Mo1 S3 Te1 Zr1 in P3m1, No. 156, neutral Zr antisite on the Mo site, 24-atom cell by PBE+D3(BJ) → mean outward shift of the defect site's first shell of neighbours 0.086 Å, largest shift of a host atom 0.092 Å
Al1 C4 Nb6 Si1 in P-6m2, No. 187, neutral Al vacancy, 48-atom cell by GGA-PBE → mean outward shift of the defect site's first shell of neighbours -0.009 Å, largest shift of a host atom 0.072 Å
TaFe2 in Fd-3m, neutral Fe vacancy, 24-atom cell by GGA-PBEsol → mean outward shift of the defect site's first shell of neighbours -0.075 Å, largest shift of a host atom 0.081 Å
Mo1 Se2 Te2 Ti1 in P3m1, No. 156, neutral Se antisite on the Te site (next to 3 Mo), 24-atom cell by r²SCAN+D3(BJ) → mean outward shift of the defect site's first shell of neighbours -0.043 Å, largest shift of a host atom 0.044 Å
C1 Ge1 Si2 in P-4m2, No. 115, neutral C vacancy, 32-atom cell by GGA-PBE → mean outward shift of the defect site's first shell of neighbours -0.162 Å, largest shift of a host atom 0.306 Å
Al2 Rh1 Ru3 Ti2 in I-4m2, No. 119, neutral Ru antisite on the Rh site, 32-atom cell by GGA-PBE → mean outward shift of the defect site's first shell of neighbours -0.020 Å, largest shift of a host atom 0.035 Å
Cd1 Se5 Te1 Zn5 in Cm, No. 8, neutral Zn vacancy (site 3 of 5), 36-atom cell by r²SCAN → mean outward shift of the defect site's first shell of neighbours -0.077 Å, largest shift of a host atom 0.199 Å
Cd1 N2 Si1 in R3m, No. 160, neutral Cd vacancy, 28-atom cell by GGA-PBE → mean outward shift of the defect site's first shell of neighbours -0.106 Å, largest shift of a host atom 0.221 Å
MgCdZnO3 in P21, neutral Mg vacancy, 24-atom cell by GGA-PBEsol → mean outward shift of the defect site's first shell of neighbours 0.181 Å, largest shift of a host atom 0.355 Å
Li1 Mg1 Pt4 in P-6, No. 174, neutral Mg antisite on the Pt site (next to 2 Li, 2 Mg and 8 Pt), 36-atom cell by GGA-PBEsol → mean outward shift of the defect site's first shell of neighbours 0.018 Å, largest shift of a host atom 0.088 Å
Mo3VS7Se in Cm, neutral Se-on-S antisite (site 3 of 7), 24-atom cell by PBE+D3(BJ) → mean outward shift of the defect site's first shell of neighbours 0.051 Å, largest shift of a host atom 0.052 Å
Al3 As5 In3 P1 in Pmm2, No. 25, neutral As vacancy (site 5 of 5), 24-atom cell by GGA-PBE → mean outward shift of the defect site's first shell of neighbours -0.117 Å, largest shift of a host atom 0.941 Å
Ge1 O8 Si3 in C2, No. 5, neutral Ge antisite on the Si site (site 1 of 2), 24-atom cell by GGA-PBE → mean outward shift of the defect site's first shell of neighbours 0.123 Å, largest shift of a host atom 0.179 Å
As3 Ga4 P1 in P-43m, No. 215, neutral P vacancy, 32-atom cell by GGA-PBEsol → mean outward shift of the defect site's first shell of neighbours -0.205 Å, largest shift of a host atom 0.205 Å
TaC in P63mc, neutral C vacancy (site 1 of 2), 32-atom cell by GGA-PBEsol → mean outward shift of the defect site's first shell of neighbours -0.161 Å, largest shift of a host atom 0.234 Å
Cd1 S4 Se1 Zn4 in Imm2, No. 44, neutral Zn vacancy (site 4 of 4), 30-atom cell by GGA-PBE → mean outward shift of the defect site's first shell of neighbours 0.012 Å, largest shift of a host atom 0.128 Å